Compound & Symmetry & Theory & Result \\
\hline
intermetallic Zr$_6$MoAg & I4/mmm, No. 139 & r²SCAN & nearest neighbours (Zr–Ag) 2.91 Å; nearest neighbours (Zr–Mo) 2.91 Å; nearest neighbours (Zr–Zr) 3.10 Å \\
C$_{11}$H$_7$O$_3$Re & P-1, No. 2 & r²SCAN+rVV10 & mean Bader basin volume (Re) 16.1 Å³; mean Bader basin volume (H) 6.1 Å³; mean Bader basin volume (C) 10.7 Å³; mean Bader basin volume (O) 19.3 Å³ \\
intermetallic Zr$_3$Au$_2$Al & Fd-3m, No. 227 & r²SCAN & electrons per atom (filled shells, Zr 4d) 3.1; band centre from the Fermi level (filled shells, Zr 4d) -1.74 eV; electrons per atom (filled shells, Au 5d) 9.5; band centre from the Fermi level (filled shells, Au 5d) -5.59 eV; electrons per atom (filled shells, Al 3p) 2.7; band centre from the Fermi level (filled shells, Al 3p) -3.24 eV \\
Ni4Rh3Ir2 & C2/m & r²SCAN & states at the Fermi level per eV per atom of its element (Ni 3d) 1.02; states at the Fermi level per eV per atom of its element (Rh 4d) 1.10; states at the Fermi level per eV per atom of its element (Ir 5d) 1.08 \\